{"formula": "PdNi4", "sg": "C2/m", "xc": "SevenNet-l3i5 (machine-learned potential)", "lowest q = 0 optical phonon frequency ν_opt (minus sign if imaginary) [cm-1]": 113.0}
{"formula": "ZrGe2O6", "sg": "P-31m", "xc": "DFT-PBEsol", "lowest q = 0 optical phonon frequency ν_opt (minus sign if imaginary) [cm-1]": 173.3}
{"formula": "LaAu4In3", "sg": "P4/mmm", "xc": "DFT-HSE06", "lowest q = 0 optical phonon frequency ν_opt (minus sign if imaginary) [cm-1]": -41.59}
{"formula": "Ca2IrBiO6", "sg": "R-3", "xc": "DFT-HSE06", "remark": "doubtful: the run may have ended in a false, metastable or unconverged electronic or spin state", "lowest q = 0 optical phonon frequency ν_opt (minus sign if imaginary) [cm-1]": 124.9}
{"formula": "Mg2SnSiN4", "sg": "I-4", "xc": "DFT-PBEsol", "lowest q = 0 optical phonon frequency ν_opt (minus sign if imaginary) [cm-1]": 225.7, "average high-frequency dielectric constant": 5.222, "mean long-wavelength refractive index": 2.285, "birefringence (n_e − n_o)": 0.092}
{"formula": "ZrHfCrC", "sg": "P-6m2", "xc": "SevenNet-l3i5 (machine-learned potential)", "lowest q = 0 optical phonon frequency ν_opt (minus sign if imaginary) [cm-1]": 39.79}
{"formula": "CoPtNi2Si4", "sg": "Pm", "xc": "PET-OMat-S (machine-learned potential)", "lowest q = 0 optical phonon frequency ν_opt (minus sign if imaginary) [cm-1]": 110.5}
{"formula": "TiRuCoCu", "sg": "Pmmm", "xc": "MACE-MPA-0 (machine-learned potential)", "remark": "doubtful: it relaxed to a cell whose proportions differ from the given one's by over 8%", "lowest q = 0 optical phonon frequency ν_opt (minus sign if imaginary) [cm-1]": 127.5}
{"formula": "Ga6As5Sb", "sg": "P3m1", "xc": "DFT-PBEsol", "lowest q = 0 optical phonon frequency ν_opt (minus sign if imaginary) [cm-1]": 34.25}
{"formula": "SnGeSe4", "sg": "P-42c", "xc": "MACE-MPA-0 (machine-learned potential)", "lowest q = 0 optical phonon frequency ν_opt (minus sign if imaginary) [cm-1]": 34.66}
{"formula": "GaAl2P3", "sg": "P3m1", "xc": "DFT-PBEsol", "lowest q = 0 optical phonon frequency ν_opt (minus sign if imaginary) [cm-1]": 83.06}
{"formula": "TaNbSi2P2", "sg": "Pm", "xc": "DFT-PBEsol", "lowest q = 0 optical phonon frequency ν_opt (minus sign if imaginary) [cm-1]": 65.12}
{"formula": "C7H13Cl2N", "sg": "P212121", "case": "at 2 GPa", "xc": "rVV10", "lowest q = 0 optical phonon frequency ν_opt (minus sign if imaginary) [cm-1]": 34.17}
{"formula": "Ba2CuCd4Al3", "sg": "P-4m2", "xc": "DFT-PBEsol", "lowest q = 0 optical phonon frequency ν_opt (minus sign if imaginary) [cm-1]": -30.37}
{"formula": "AuPd4", "sg": "Immm", "xc": "EAM (force field)", "lowest q = 0 optical phonon frequency ν_opt (minus sign if imaginary) [cm-1]": 59.18}
{"formula": "C3H5NTe2", "sg": "P-1", "case": "lattice fixed to that of C3H5NSe2", "xc": "rVV10", "lowest q = 0 optical phonon frequency ν_opt (minus sign if imaginary) [cm-1]": 42.64}
{"formula": "HfCuGa", "sg": "P-62m", "xc": "DFT-HSE06", "lowest q = 0 optical phonon frequency ν_opt (minus sign if imaginary) [cm-1]": 92.61}
{"formula": "Pb4CdS5", "sg": "R-3m", "xc": "PET-MAD-S 1.6 (machine-learned potential)", "lowest q = 0 optical phonon frequency ν_opt (minus sign if imaginary) [cm-1]": 31.63}
{"formula": "TiFe6Ge4Si2", "sg": "P6/mmm", "xc": "PET-OMat-S (machine-learned potential)", "lowest q = 0 optical phonon frequency ν_opt (minus sign if imaginary) [cm-1]": 109.5}
{"formula": "C9H9ClO3", "sg": "P21", "xc": "r2SCAN+D3(BJ)", "lowest q = 0 optical phonon frequency ν_opt (minus sign if imaginary) [cm-1]": 20.36}
{"formula": "BeMg3TeS3", "sg": "Amm2", "xc": "DFT-PBEsol", "lowest q = 0 optical phonon frequency ν_opt (minus sign if imaginary) [cm-1]": 68.59, "average high-frequency dielectric constant": 4.939, "onset of the high-absorption region (α ≥ 10/μm) [eV]": 3.692, "power reflection coefficient at 589 nm [%]": 18.37, "refractive index n (λ = 589 nm)": 2.500, "optical extinction coefficient at a wavelength of 589 nm": 0.002}
{"formula": "La2Cu2Au3", "sg": "C2/m", "xc": "MACE-MPA-0 (machine-learned potential)", "lowest q = 0 optical phonon frequency ν_opt (minus sign if imaginary) [cm-1]": 45.01}
{"formula": "Ni5CuAl4", "sg": "P4/mmm", "xc": "PET-OMat-S (machine-learned potential)", "lowest q = 0 optical phonon frequency ν_opt (minus sign if imaginary) [cm-1]": 92.50}
{"formula": "K2VCl5Br", "sg": "I4mm", "xc": "PET-OMat-S (machine-learned potential)", "lowest q = 0 optical phonon frequency ν_opt (minus sign if imaginary) [cm-1]": -32.07}